Computed values

| crystal | space group | method | reflectivity at 450 nm [%] | reflectivity at 550 nm [%] | reflectivity at 633 nm [%] | reflectivity at 650 nm [%] |
|---|---|---|---|---|---|---|
| AlGaZn | C2/m | r2SCAN | 85 | 85 | 83 | 83 |
| Bi6PtBa2 | P-3m1 | r2SCAN+rVV10 | 55 | 61 | 65 | 65 |
| Al3Zn3Sc2 | Pmmm | r2SCAN | 54 | 57 | 54 | 54 |
| Au2Pt2Y5 | Cmce | r2SCAN | 46 | 57 | 60 | 60 |
| Sr2MgPd3Sb4 | P-4m2 | r2SCAN | 34 | 27 | 34 | 37 |
| In5MgLa6 | Cmmm | r2SCAN | 59 | 60 | 55 | 56 |
| Mo2NiRh6 | C2/m | r2SCAN | 73 | 71 | 71 | 71 |
| In7Mg2Sr3 | R-3m | r2SCAN | 68 | 64 | 65 | 66 |